According to r2SCAN, K2NbSbO6 (space group R-3m) has a D_calc of 5.13 g cm⁻³ and an E_coh of 5.03 eV per atom.
According to r2SCAN+rVV10, Lu7Ru2Te2 (space group Imm2) has a D_calc of 10.40 g cm⁻³, a decomposition energy (negative if stable) of -19 meV/atom, an E_coh of 5.36 eV per atom and a total density of states (TDOS) at E_F of 0.48 per eV per atom.